With r2SCAN+rVV10, we obtain for an O substitutional on N (site 2 of 3) in Mg$_3$CrN$_4$ (Pmn2$_1$, #31) (1 in 16) a total spin moment per cell of 1 Bohr magnetons and a largest atomic spin magnetic moment of 0.819 Bohr magnetons.
Calculations on a Zn substitutional on Co in Fe$_2$CoPd$_9$ (P4/mmm, #123) (1 in 4) with r2SCAN+rVV10 yield a total spin moment per cell of 44.52 Bohr magnetons and a largest atomic spin magnetic moment of 3.546 Bohr magnetons.
With GGA-PBEsol, we obtain for Cr substituting for Ge in Ge (P-3m1) (1 in 36) (remark: doubtful: the moment doesn't fit the electron count, so bands are partly filled on this k-mesh) a total spin moment per cell of 2.507 Bohr magnetons and a largest atomic spin magnetic moment of 2.574 Bohr magnetons.
With DFT-LDA, we obtain for a neutral Ta vacancy (next to 1 Ni and 3 Ru) in Ta2RuNiSi2 (R3m) (24-atom cell) (remark: doubtful) a total spin moment per cell of 0.393 Bohr magnetons and a largest atomic spin magnetic moment of 0.075 Bohr magnetons.
With r²SCAN, we obtain for a neutral missing Sc atom in Mg$_2$ScVO$_6$ (R3, #146) (40-atom cell) a total spin moment per cell of 2.997 Bohr magnetons and a largest atomic spin magnetic moment of 0.602 Bohr magnetons.
Calculations on a neutral missing S atom (6-fold site) in LaScNiS$_3$ (P2$_1$/m, #11) (24-atom cell) with GGA-PBEsol (remark: doubtful) yield a total spin moment per cell of 0.338 Bohr magnetons and a largest atomic spin magnetic moment of 0.074 Bohr magnetons.
With r2SCAN+D3(BJ), we obtain for a Mg substitutional on Bi (site 1 of 2) in Sr$_2$Bi$_2$O$_5$ (P2$_1$/m, #11) (1 in 8) a total spin moment per cell of 1 Bohr magnetons and a largest atomic spin magnetic moment of 0.376 Bohr magnetons.
With GGA-PBEsol, we obtain for a N substitutional on O in KAlC$_2$O$_6$ (R$\bar{3}$, #148) (16.7% N) a total spin moment per cell of 1 Bohr magnetons and a largest atomic spin magnetic moment of 0.418 Bohr magnetons.